First-principles data

Compound	Space group	Functional	Result
Cr$_3$Zn$_2$O$_8$	R$\bar{3}$m	r2SCAN+U	density 4.99 g/cm³; energy above competing phases 95 meV/atom
TiCeBa$_2$O$_6$	Fm$\bar{3}$m	DFT-r2SCAN	density 6.22 g/cm³; cohesive energy 6.38 eV/atom
SnCuNiLi	F$\bar{4}$3m	DFT-r2SCAN	density 7.47 g/cm³; energy above competing phases 68 meV/atom; cohesive energy 3.52 eV/atom; states at Fermi level 0.39 per eV per atom
Cr$_2$SbO$_6$	P$\bar{3}$1c	DFT-PBE	density 5.67 g/cm³; energy above competing phases 117 meV/atom; cohesive energy 4.89 eV/atom; states at Fermi level 0.53 per eV per atom
WVNaO$_6$	Cm	DFT-r2SCAN	density 5.08 g/cm³; energy above competing phases 14 meV/atom; cohesive energy 5.82 eV/atom
Zr4SiP	I422	DFT-r2SCAN	density 6.21 g/cm³; energy above competing phases 8 meV/atom; cohesive energy 6.14 eV/atom; states at Fermi level 0.34 per eV per atom
Mn$_2$OF$_3$	P$\bar{1}$	r2SCAN+U	density 4.56 g/cm³; energy above competing phases 85 meV/atom
Bi$_4$Pb$_2$Sb$_2$Te$_{11}$	R$\bar{3}$m	DFT-r2SCAN	density 7.13 g/cm³; energy above competing phases 5 meV/atom; cohesive energy 2.64 eV/atom
ZnCo2O3	Cmc21	r2SCAN+U	density 5.37 g/cm³; energy above competing phases 3 meV/atom
Sn$_2$Cu$_2$Sr	I4/mmm	DFT-r2SCAN	density 6.68 g/cm³; cohesive energy 3.57 eV/atom; states at Fermi level 0.31 per eV per atom
FeNi$_2$S$_3$	R$\bar{3}$	DFT-r2SCAN	density 5.19 g/cm³; cohesive energy 4.26 eV/atom
UNi$_3$S$_4$	Pm$\bar{3}$n	DFT-r2SCAN	density 6.99 g/cm³; energy above competing phases 29 meV/atom; cohesive energy 4.83 eV/atom; states at Fermi level 0.40 per eV per atom
WMg$_2$Te$_2$Cl$_4$	R3m	DFT-r2SCAN	density 4.71 g/cm³; energy above competing phases 16 meV/atom; cohesive energy 3.80 eV/atom
Cd$_3$Li$_6$As$_4$	Pmm2	DFT-r2SCAN	density 4.60 g/cm³; energy above competing phases 19 meV/atom; cohesive energy 2.50 eV/atom
K2NaOsO6	Fmm2	DFT-r2SCAN	density 4.43 g/cm³; energy above competing phases 34 meV/atom; cohesive energy 4.22 eV/atom
VCe$_2$BaN$_5$	Immm	DFT-r2SCAN	density 6.92 g/cm³; energy above competing phases 92 meV/atom; cohesive energy 5.64 eV/atom
Li2MnCl4	Imma	r2SCAN+U	density 2.43 g/cm³; energy above competing phases -5 meV/atom
Cr$_2$Al$_2$S$_5$	P1	DFT-r2SCAN	density 2.97 g/cm³
RuCs$_2$I$_6$	I4/mmm	r2SCAN+rVV10	density 5.17 g/cm³; energy above competing phases -10 meV/atom; cohesive energy 2.77 eV/atom
MgSr$_2$P$_2$	Ibam	LAK	density 3.25 g/cm³
SrPtSb-type PtBaAs	-	DFT-r2SCAN	density 8.65 g/cm³; energy above competing phases 21 meV/atom; cohesive energy 4.66 eV/atom; states at Fermi level 0.55 per eV per atom
PdZrSi	Pnma	DFT-r2SCAN	density 7.61 g/cm³; energy above competing phases -110 meV/atom; cohesive energy 5.86 eV/atom; states at Fermi level 0.07 per eV per atom
NaAs$_2$O$_3$Cl	P6mm	r2SCAN+rVV10	density 3.33 g/cm³; cohesive energy 3.97 eV/atom
Al$_3$V$_5$N	P6$_3$/mcm	DFT-r2SCAN	density 4.98 g/cm³; energy above competing phases 115 meV/atom; cohesive energy 4.78 eV/atom
FeNi$_4$O$_5$	I4/m	r2SCAN+U	density 6.58 g/cm³; energy above competing phases 33 meV/atom
Cr2F5	C2/c	r2SCAN+rVV10	density 3.80 g/cm³; energy above competing phases 39 meV/atom; cohesive energy 4.65 eV/atom
CuIrMg$_2$	Fm$\bar{3}$m	DFT-r2SCAN	density 8.53 g/cm³; cohesive energy 3.87 eV/atom; states at Fermi level 0.33 per eV per atom
BaOsH8	I-4m2	DFT-r2SCAN	density 5.27 g/cm³; energy above competing phases -88 meV/atom; cohesive energy 3.26 eV/atom
PtCdCs$_2$Cl$_6$	I4/mmm	DFT-r2SCAN	density 4.35 g/cm³; energy above competing phases 79 meV/atom; cohesive energy 3.10 eV/atom
Rh$_2$MnSi$_2$	Pnma	DFT-r2SCAN	density 7.44 g/cm³; energy above competing phases 263 meV/atom; cohesive energy 5.20 eV/atom; states at Fermi level 0.45 per eV per atom
CrFeCsO$_4$	I$\bar{4}$	DFT-PBE	density 3.57 g/cm³; energy above competing phases 34 meV/atom; cohesive energy 4.92 eV/atom; states at Fermi level 0.38 per eV per atom
ZrNiAl-type RuHfP	-	DFT-PBE	density 11.38 g/cm³; energy above competing phases 14 meV/atom; cohesive energy 6.61 eV/atom; states at Fermi level 0.71 per eV per atom